{"compound": "Pd(111) (clean surface)", "system": "surface Pd atom (bonded to H and 9 Pd; level with the adsorbate-free surface's top heavy atom; one of 4 alike) beside reacted H2 (split into 2 × H (on Pd)), adsorption density 0.95 nm⁻²", "method": "r²SCAN+rVV10", "remark": "other products may be lower", "bond length d(Pd-H) [angstrom]": 1.79, "shortest Pd–Pd bond [angstrom]": 2.72, "longest Pd–Pd bond length [angstrom]": 2.81}
{"compound": "zinc-blende gallium monoarsenide", "system": "silicon–vacancy complex (Si_Ga–V_As), charge +1, spin 1/2, about Cs symmetry, nucleus: As with 1 Si at 2.39 Å and 3 Ga at 2.48 to 2.49 Å, 2.39 Å from the atom with the most spin, mean of 2 alike", "method": "HSE06 hybrid DFT", "remark": "this charge is never the stable one; the isotropic part lacks core polarization; in a test radical the isotropic part was over 25% off the all-electron value", "isotropic part of the ⁷⁵As hyperfine interaction [MHz]": 39.7, "⁷⁵As dipolar hyperfine coupling A_dip (A∥ = A_iso + 2A_dip) [MHz]": 19.4}
{"compound": "acetylacetone (enol) adsorbed on bare InAs(110)", "system": "coverage 0.64 per nm², intact", "method": "r²SCAN+rVV10", "remark": "this method missed its lab check", "adsorption energy, negative when adsorption is favourable [eV]": -1.05}
{"compound": "tetragonal (P42/nmc) ZrO2 with La on 12.5% of the cation sites and Mo on 6.25% of the cation sites", "system": "stress-free, one quasi-random Zr26La4Mo2O64 cell", "method": "r²SCAN+rVV10", "remark": "the tetragonal cell is distorted, and is tetragonal only on average", "mean La charge state from Bader partitioning, positive for electron loss [e]": 2.16, "mean Zr charge state from Bader partitioning, positive for electron loss [e]": 2.69, "mean Mo charge state from Bader partitioning, positive for electron loss [e]": 2.84, "mean O charge state from Bader partitioning, positive for electron loss [e]": -1.32}
{"compound": "TaBr5* → TaBr4* + Br* on H-precovered, Al-terminated Al3Ta(110) (17.2 H/nm²)", "system": "in-plane cell area 1.4 nm²", "method": "r²SCAN+rVV10//rev-vdW-DF2", "remark": "the same calculation in rev-vdW-DF2 missed its lab check on clean surfaces' barriers; the surface itself rearranges; the layer rearranges into a higher form than its reference, and a lower one may exist; it may split as it lands; the saddle has no imaginary mode on a rigid slab; the search may have missed a lower arrangement of the layer; may include a further rebuilding of the surface; the saddle is mainly another motion than the bond's breaking", "energy barrier for the surface reaction from the adsorbed initial state [eV]": 0.16}
{"compound": "diamond cubic elemental silicon", "space_group": "Fd-3m", "system": "germanium–nitrogen complex (Ge_Si–N_i), spin-polarized, total moment 1 μB at charge state 0 and 0 μB at charge state -1, not the lowest-energy structure but a metastable one at charge state -1", "method": "HISS", "ΔQ (0/-1) [amu^½ Å]": 2.60, "largest atomic displacement between the 0 and -1 charge states [angstrom]": 0.31}
{"compound": "perovskite BaTiO3 with 1 La and 1 Li both substituting for Ba per 8 formula units", "system": "lowest-energy configuration found, relaxed to zero stress, space group P4mm", "method": "r²SCAN+rVV10", "remark": "not checked against measurements", "mean Ti–X distance (X = bonded atom) [angstrom]": 1.950, "shortest Ti–ligand distance [angstrom]": 1.818, "effective number of neighbours coordinating titanium": 5.4, "maximum displacement d_max of Ti from its ideal site [angstrom]": 0.22, "maximum displacement d_max of O from its ideal site [angstrom]": 0.15}
{"compound": "polar orthorhombic (Pca21) Hf0.5Zr0.5O2 with Ho on 18.8% of the cation sites and compensating vacancies on 4.69% of the O sites", "system": "stress-free, one quasi-random Hf13Zr13Ho6O61 cell", "method": "DFT-LDA", "remark": "not checked against measurements; the polar phase is strongly distorted; a more distorted form of the stress-free polar phase is lower", "one third of the trace of the optical dielectric tensor": 5.10}
{"compound": "Al(111) (clean surface)", "system": "C atom (bonded to 2 O, and to Al of the surface) of intact adsorbed CO2, adsorption density 0.91 nm⁻²", "method": "RPBE ΔSCF on r²SCAN+rVV10 geometries", "remark": "its lab check passed, but had no case like this; at best metastable, as a reacted form is lower", "C 1s core-level binding energy relative to EF (calibrated against one experimental peak) [eV]": 285.83}
{"compound": "shorted FeCAP made of (001)-oriented Pca21 Hf0.5Zr0.5O2 and (0001)-oriented, boron-terminated ZrB2 electrodes", "system": "8 cation layers thick, ordered alloy, AlB2-type ZrB2 strained to match the film, abrupt interfaces, single domain, polarization relative to cubic fluorite", "method": "r²SCAN+rVV10", "remark": "not checked against measurements", "out-of-plane electric field E_film (negative if opposed to the polarization P) [MV/cm]": 4.5}
{"compound": "(111) surface of diamond covered with hydrogen except at the reaction site", "system": "reaction H(g) + F* → HF(g) (abstraction by a radical) at a surface C atom, neighbouring C atom carrying H, lateral cell area 0.88 nm²", "method": "transition-state theory on RPBE//r²SCAN+rVV10", "remark": "r2SCAN+rVV10 missed its lab check on barriers", "log₁₀ of the rate of crossing the barrier from the gas, per free site, in s⁻¹, at p = 1 Torr and T = 700 °C": 2.5, "log₁₀ of the rate of crossing the barrier from the gas, per free site, in s⁻¹, at p = 1 Torr and T = 900 °C": 3.1, "log₁₀ of the rate of crossing the barrier from the gas, per free site, in s⁻¹, at p = 1 Torr and T = 1100 °C": 3.5}
{"compound": "beta-trisilicon tetranitride", "space_group": "P6_3/m", "system": "magnesium–titanium complex (Mg_Si–Ti_Si), charge -1, spin 1/2, about C1 symmetry, nucleus: Si with 4 N at 1.73 to 1.74 Å, 3.33 Å from the atom with the most spin", "method": "r²SCAN on HSE06 geometries", "site spin magnetisation (Voronoi-cell integration) [electrons]": 0.000}
{"compound": "monoclinic zirconium oxide", "system": "silicon–tantalum complex (Si_Zr–Ta_Zr), charge -1, atom: O with 1 Ta at 2.05 Å and 2 Zr at 2.13 to 2.20 Å, 2.0 Å from the defect", "method": "r2SCAN meta-GGA", "net Bader charge on O in the ground state [e]": -1.28, "Bader charge difference Δq of O (defective minus pristine crystal) [e]": 0.08}
{"compound": "amorphous In-Ga-Zn oxide (In:Ga:Zn = 10:1:1)", "system": "O atom (neighbours In at 2.05 Å (which has 4 O), Zn at 2.08 Å (5 O), In at 2.20 Å (6 O), In at 2.26 Å (6 O); 1.77 Å from the defect) at an O vacancy (charge +2; the missing O was bonded to 4 In; nearest metals In at 2.0 Å, In at 2.2 Å, In at 2.3 Å, In at 2.3 Å and Ga at 3.4 Å)", "method": "r2SCAN meta-GGA", "remark": "such values missed their lab check; a learned potential made the glass", "¹⁷O QCC (C_Q) [MHz]": -2.50, "EFG asymmetry parameter η": 0.68}
{"compound": "YAG (yttrium aluminium garnet)", "space_group": "Ia-3d", "system": "iron on the aluminum site (Fe_Al), substitutional on Wyckoff letter d (multiplicity 24), surrounded by 4 oxygen atoms averaging 1.77 Å away", "method": "DD-RSH-CAM", "remark": "this method missed its lab check on levels", "zero-phonon line energy E_ZPL for capture of a hole by the defect with charge -1 [eV]": 5.64, "reorganization energy for hole capture by the q = -1 defect [eV]": 1.31, "average vibrational quantum for hole capture by a center of charge -1 [meV]": 79, "lower bound on the Huang–Rhys factor S for hole capture in charge state -1": 16.6, "classical activation barrier to radiationless hole capture at a centre of charge -1 [eV]": 3.60, "PL peak position for radiative hole capture by the -1 charge state [eV]": 4.34}
{"compound": "amorphous InGaZnO4", "system": "O atom (neighbours Ga at 1.94 Å (which has 3 O), Zn at 1.97 Å (4 O), In at 2.12 Å (5 O), Zn at 2.14 Å (4 O); 3.43 Å from the defect) at an O vacancy holding one H (charge 0; as H on metal; the missing O was bonded to 1 Ga and 2 Zn; nearest metals Ga at 1.9 Å, Zn at 1.9 Å, Zn at 2.2 Å, Zn at 3.4 Å and Ga at 3.8 Å)", "method": "r2SCAN meta-GGA", "remark": "not checked against measurements; a learned potential made the glass; it may ionize in a larger cell; this form is never the stable one in HSE06", "Fermi contact coupling A_iso of ¹⁷O [MHz]": -118, "¹⁷O hyperfine principal value (smallest in magnitude) [MHz]": -107, "principal value of A(¹⁷O) with the second-largest magnitude [MHz]": -107, "¹⁷O hyperfine tensor eigenvalue of greatest magnitude [MHz]": -139}
{"compound": "strontium titanium oxide", "space_group": "Pm-3m", "system": "cleavage on the (110) plane, Pm-3m perovskite, cleavage through an atomic plane with its atoms shared between the two fracture surfaces, O termination on both", "method": "r2SCAN meta-GGA", "remark": "not checked against measurements; in r2SCAN the structure is unstable, or nearly so, even before it's strained; this cut was chosen for its relaxed work, and a flat one may break fewer bonds", "unrelaxed work of separation (both surfaces combined) [J/m²]": 4.77, "critical cleavage stress σc for rigid separation [GPa]": 31.9, "displacement jump at peak traction [angstrom]": 0.55, "rigid W_sep per broken bond [eV]": 0.80}
{"compound": "(Zn + Ta)-doped rutile TiO2 (16-f.u. cell, Ti sites substituted with 1 Zn and 2 Ta)", "system": "energetically most favorable arrangement found, stress-free monoclinic cell (Cm), referred to ideal rutile axes with a ≤ b", "method": "GGA-PBEsol", "remark": "not checked against measurements; the rutile cell can't hold a distortion that may lower it; functionals disagree on how polar it is; undoped rutile TiO2 comes out much too soft; includes local shifts around the defects", "average a-axis polar displacement of titanium atoms [angstrom]": 0.010, "mean Ti polar displacement ⟨ub⟩ [angstrom]": 0.010, "site-averaged Ti polar displacement δc [angstrom]": 0.040}
{"compound": "hafnium dioxide", "system": "recoiling O atom, 192-atom monoclinic baddeleyite cell at 0 K, a < b < c setting, β = 99°, one event with 24.8 eV transferred to an atom bound to 3 Hf, knocked approximately 3° away from [001] and 69° away from a bonded neighbour, with the O atom 2.6 Å ahead lying 1.0 Å off the initial line of flight", "method": "r²SCAN molecular dynamics", "remark": "may be off, as a trajectory didn't conserve energy well", "displacement of the primary knock-on atom from its lattice site at 2.6 fs [angstrom]": 0.45, "displacement of the primary knock-on atom from its lattice site at 3.91 fs [angstrom]": 0.67, "displacement of the primary knock-on atom from its lattice site at 5.9 fs [angstrom]": 0.99, "displacement of the primary knock-on atom from its lattice site at 8.67 fs [angstrom]": 1.41, "displacement of the primary knock-on atom from its lattice site at 12.44 fs [angstrom]": 1.93, "displacement of the primary knock-on atom from its lattice site at 18.43 fs [angstrom]": 2.62}
{"compound": "single Sc atom on freestanding monolayer 1H-WS2 with one W and its six coordinating S atoms removed", "system": "adsorption minimum, periodically repeated 74-atom sheet", "method": "HSE06+rVV10 on r²SCAN+rVV10 geometries", "highest occupied molecular orbital (HOMO) energy with respect to the vacuum on the atom's side of the sheet [eV]": -5.96, "LUMO energy relative to the vacuum level on the atom's side [eV]": -5.11}
{"compound": "polar orthorhombic HfO2 (space group 29) with a cation-site Ti fraction of 12.5%", "system": "(001) film, -2% biaxial strain, Hf28Ti4O64 SQS cell, homogeneous polarization switching via Pbcm with O crossing the cation planes", "method": "r2SCAN meta-GGA", "remark": "not checked against measurements", "polarization switching barrier [meV per formula unit]": 129.3, "end-point energy difference of the switching path (final minus initial) at fixed dopant arrangement [meV per formula unit]": -0.1, "Psp (half the switching charge along c) [μC/cm²]": 67.6}
{"compound": "the aqueous equilibrium [Cr(C2H5O7P2)(H2O)4] ⇌ [Cr(C2H5O7P2)(OH)(H2O)3]⁻ + H⁺", "system": "ligand, in any protonation state: 1-hydroxyethane-1,1-diphosphonate", "method": "r²SCAN-D4/SMD//B3LYP-D4 with no outer waters and a literature proton hydration energy", "remark": "the same calculation in ωB97M-V/SMD missed its lab check; the method's mean absolute error on like measurements is 4.0 log units", "pKa (25 °C)": 4.1}
{"compound": "amorphous ternary oxide containing indium and gallium in a mole ratio of 3 to 1", "system": "O atom (bonded to 4 In; 2.71 Å from the defect) at interstitial H (charge +1; as a hydroxyl; nearest metals In at 2.4 Å, In at 2.4 Å, In at 2.8 Å, In at 2.9 Å and In at 2.9 Å)", "method": "r2SCAN meta-GGA", "remark": "not checked against measurements; a learned potential made the glass; without the cell's charged background, about 0.2 eV higher per unit of positive charge; with the core hole its sign may differ", "O 1s XPS binding energy shift (initial-state approximation) referenced to the mean of all O sites in the defect-free film [eV]": 0.32, "O 1s BE shift (initial state only, same atom, defective minus pristine) [eV]": 0.41}
{"compound": "CaF2", "space_group": "Fm-3m", "system": "Be migration by the interstitial mechanism, path: the lowest for long-range travel, charge +2", "method": "r2SCAN meta-GGA", "remark": "a rival form or path lies close; not checked against measurements", "migration energy Em at ΔV/V0 = -1.5% (hydrostatic) [eV]": 0.897, "migration energy Em at ΔV/V0 = +1.5% (hydrostatic) [eV]": 0.896, "Em at -2% biaxial (001) in-plane strain, most favourable orientation [eV]": 0.883, "Em at +2% biaxial (001) in-plane strain, most favourable orientation [eV]": 0.851, "Em under [110] uniaxial stress at -1% strain (most favourable orientation) [eV]": 0.876, "Em under [110] uniaxial stress at +1% strain (most favourable orientation) [eV]": 0.879}